DFT results

| crystal | space group | system | theory | remark | result |
|---|---|---|---|---|---|
| Ba2Pd4ScSn3 | P-4m2 | Sc_{Sn}^× (5-fold site), supercell size: 30 atoms | r²SCAN | - | near-Fermi-level density of states (DOS, window half-width ≈ 0.4 eV) 0.603 states/eV per atom |
| Sn2Ge2SSe7 | Pm | - | rVV10 | - | unit-cell parameter a 6.612 Å; b-axis length 3.816 Å; c lattice constant 11.82 Å |
| S4Se2SnW2 | Cm | 2D form, 1-layer slab | rev-vdW-DF2 | doubtful | EA 5.35 eV |
| double perovskite IrLa2MgO6 | - | (010) surface, t_film = 8.4 Å | HSE | - | theoretical bandgap 1.45 eV |
| Ir2MgNb2 | P4/mbm | (100) surface, t_film = 7.6 Å | HSEsol | - | near-Fermi-level density of states (DOS, window half-width ≈ 0.2 eV) 0.657 states/eV per atom |
| InMg2Rh4Ti | P4/mmm | Si_{In}, site fraction 1/4 | r²SCAN | - | energy of substitution -0.81 eV |
| CoNi5 | Cmmm | - | HSE | doubtful: the cells may be in different spin or electronic states, so their differences needn't come from the stated change | near-Fermi-level density of states (DOS, window half-width ≈ 0.4 eV) 0.356 states/eV per atom; spin polarisation near the Fermi level -44.86 %; maximum local spin moment 2.134 Bohr magnetons |
| AlScTe3 | R-3 | - | SevenNet-l3i5 (machine-learned potential) | - | stiffness matrix element C44 18.45 GPa; enthalpy of mixing ΔH_mix from the R-3 end members Sc2Te3 and Al2Te3 20.63 meV/atom; isotropic Poisson ratio (VRH) 0.292; longitudinal acoustic velocity (polycrystalline average) 3.309 km/s; transverse acoustic velocity vT in polycrystalline form 1.794 km/s; ΘD (elastic) 194.7 K |
| Mg3Zn5S5Te3 | P3m1 | neutral O interstitial, 48-atom cell, from the pure elements | r²SCAN | - | E_f -2.03 eV |
| Au2SnSr3 | P4/mmm | (101) surface, t_film = 10.8 Å | SOGGA | doubtful: it includes the strain energy of another functional's geometry | γ_surf 0.79 J/m2 |
| ordered In0.2Ga0.2Al0.6P | Cm | Ga_{Al}^× (site 1 of 3), supercell size: 30 atoms | evGW0@r2SCAN | - | theoretical largest gap near EF 1.757 eV; theoretical occupied-unoccupied gap 1.757 eV |
| Nb3PdTi4 | Pmmm | V_{Nb}^× (14-fold site), supercell size: 32 atoms | vdW-DF2 | - | near-Fermi-level density of states (DOS, window half-width ≈ 0.4 eV) 1.438 states/eV per atom |
| HfS3Se3Zr2 | Cm | - | DFT-LDA | - | directional harmonic mean hole mass ⟨1/mh*⟩⁻¹ 0.247 mₑ |
| Sc4RhNi2 | R-3m | (0001) surface, 21.6 Å film | r²SCAN | - | near-Fermi-level density of states (DOS, window half-width ≈ 0.2 eV) 0.508 states/eV per atom |
| Al2Mg6Sr | P4/mmm | - | r2SCAN+SOC | - | theoretical bandgap 0.00 eV |
| Mo2SeTe3 | Cm | sheet, 3 layers | HISS | doubtful | E_vac − E_VBM 5.61 eV |
| SnGe3Te4 | Pm | Al substituting for Ge (site 2 of 3), 1 in 12 | HSE | doubtful: it includes the strain energy of another functional's geometry | energy of substitution -0.11 eV |
| RuIr3 | R-3m | (11-20) surface, 12.1 Å film | BLYP | - | theoretical bandgap 0.00 eV |
| Ga2NAs | R3m | (11-20) surface, 7.2 Å film | WC | - | E_vac − E_VBM 4.91 eV |
| Mg2Mo4NiRh5 | I4/mmm | - | MACE-MPA-0 (machine-learned potential) | - | VRH shear modulus G 79.19 GPa; modulus of elasticity (Hill average) 204.0 GPa; highest Γ-point phonon frequency of the simulation cell 346.1 cm-1; enthalpy of mixing ΔH_mix from the P4/mmm end members MgMo2Rh3 and MgMo2Ni3 11.05 meV/atom; isotropic Poisson ratio (VRH) 0.288; longitudinal acoustic velocity (polycrystalline average) 5.324 km/s |
| Na2LiTlCl6 | R3 | - | HSE | - | theoretical largest gap near EF 3.916 eV; theoretical occupied-unoccupied gap 3.916 eV |
| Ge2V3W3 | R32 | (10-10) surface, t_film = 9.8 Å | r²SCAN | - | mean distance to the closest neighbouring atom 2.473 Å; film thickness (nucleus to nucleus) 8.397 Å; minimum distance between any two atoms 2.391 Å |
| PdPtSb2 | P-3m1 | (10-10) surface, 10.7 Å film | GGA-PBEsol | doubtful | near-Fermi-level density of states (DOS, window half-width ≈ 0.2 eV) 0.500 states/eV per atom |
| PdZn3 | Pm-3m | (111) surface, t_film = 4.4 Å | r²SCAN | - | work function Φ 4.48 eV |